With r²SCAN, we obtain for Rh3CoGa2 in P-3m1 an E_form of -0.52 eV per atom.
With HSE, we obtain for Zr4C3N in Pm-3m an E_form of -1.28 eV per atom.
Calculations on GaAlNP in R3m with rVV10 (remark: doubtful: it includes the strain energy of another functional's geometry) yield an E_form of -0.47 eV per atom.
With GGA-PBEsol, we obtain for ScAlCO in R-3m an E_form of -1.76 eV per atom.
With r2SCAN+rVV10, we obtain for CaFeRuGe2 in I-4m2 an E_form of -0.44 eV per atom.
With LDA, we obtain for ScCu2Al3 in P6/mmm (remark: doubtful: it includes the strain energy of another functional's geometry) an E_form of -0.38 eV per atom.
With GGA-PBEsol, we obtain for Rb2CaThO4 in P2/m an E_form of -2.67 eV per atom.
With GGA-PBEsol, we obtain for KC2S2 in I4/mmm an E_form of -0.18 eV per atom.
Calculations on YNiSi in P4/nmm with HSE yield an E_form of -0.84 eV per atom.
Calculations on Sr2H3Br in P-3m1 with RPA@r2SCAN yield an E_form of -1.15 eV per atom.
Calculations on Zr3As4 in I-43d with rSCAN (remark: doubtful: it includes the strain energy of another functional's geometry) yield an E_form of -1.08 eV per atom.
Calculations on Mo3Ni2 in C2/m with r²SCAN yield an E_form of 0.01 eV per atom.
With WC, we obtain for PtGeTe in Pmn21 an E_form of -0.47 eV per atom.
Calculations on CsAgPtF6 in P312 with LDA yield an E_form of -1.83 eV per atom.
Calculations on ordered MgS0.25Te0.75 in Cm with GGA-PBEsol yield an E_form of -0.95 eV per atom.
With r²SCAN, we obtain for MgCdZn4Te6 in P3m1 an E_form of -0.62 eV per atom.
Calculations on SrGa5 in P6/mmm with r²SCAN yield an E_form of -0.27 eV per atom.
With r2SCAN+D3(BJ), we obtain for Li2CdSnS3Se in Cm (remark: doubtful: it includes the strain energy of another functional's geometry) an E_form of -1.04 eV per atom.
Calculations on Mg4AsPN6 in Cm with GGA-PBEsol yield an E_form of -0.80 eV per atom.
With LAK, we obtain for Au2ZnGeTe4 in I-4 (remark: doubtful: it includes the strain energy of another functional's geometry) an E_form of -0.20 eV per atom.
Calculations on Ti3Mo2Pd in P4/mmm with r2SCAN-L (remark: doubtful: it includes the strain energy of another functional's geometry) yield an E_form of -0.27 eV per atom.
Calculations on NaLiZnSnSe4 in Pc with PBEsol+D3(BJ) yield an E_form of -0.69 eV per atom.
With GGA-PBEsol, we obtain for CsMgAgO2 in Cmme an E_form of -1.45 eV per atom.
Calculations on AuGeAs in P3m1 with r²SCAN yield an E_form of 0.13 eV per atom.